Calculations on a Ga atom (bonded to 4 O; 3.41 Å from the defect) at an O vacancy (charge 0; the missing O was bonded to 1 In and 3 Zn; nearest metals Zn at 1.5 Å, Zn at 1.7 Å, Zn at 1.8 Å, In at 2.3 Å and Zn at 3.3 Å) in amorphous oxide with a metal composition of In:Ga:Zn = 1:1:4 with DFT (r2SCAN) (remark: such values missed their lab check; a learned potential made the glass) yield a ⁷¹Ga quadrupolar coupling constant C_Q of -13.8 MHz and a quadrupole asymmetry parameter η of 0.73.
Calculations on H on As's site in zinc-blende AlAs (space group F-43m) (charge +2, H relaxed off the site, no free-carrier scattering, 1e20 defects/cm³) with HSE06 (partly with r2SCAN force constants) + T-matrix and Boltzmann transport (remark: the same calculation in r2SCAN missed its lab check on dopants that give free carriers; the defect's scattering is probably a little low) yield a phonon thermal conductivity k_ph at 300 K for a Casimir length of 20 nm of 5.74 W/(m·K), a phonon thermal conductivity k_ph at 300 K for a Casimir length of 100 nm of 10.2 W/(m·K) and a phonon thermal conductivity k_ph at 300 K for a Casimir length of 1000 nm of 16.3 W/(m·K).
Calculations on Cu adatom (single) on Cu(100), top layer Cu_3Ag in composition with transition-state theory on r2SCAN+rVV10 (remark: not checked against measurements; the added element's arrangement is assumed; the prefactor is assumed, and may be tenfold off) yield a site-exchange rate per path with a top-layer atom, 25 °C of 3500 s⁻¹, a site-exchange rate per path with a top-layer atom, 100 °C of 240000 s⁻¹, a site-exchange rate per path with a top-layer atom, 250 °C of 3.1e+07 s⁻¹ and a site-exchange rate per path with a top-layer atom, 400 °C of 4.5e+08 s⁻¹.
With r2SCAN+rVV10, we obtain for the reaction O-H* + (O)2AlMe* → (O)3Al* + CH4 (later ligand exchange; following O-H* + AlMe3 → O-AlMe2* + CH4 and then O-H* + O-AlMe2* → (O)2AlMe* + CH4; the grafted Al is bonded to two O and one OH of the surface) on a-SiO₂ with 4.1 OH/nm² (lateral cell area of 1.45 nm²) (remark: one patch of a glass that a learned potential made) a ZPE correction to the barrier of -0.10 eV and a ΔZPE of reaction (to separated products) of -0.03 eV.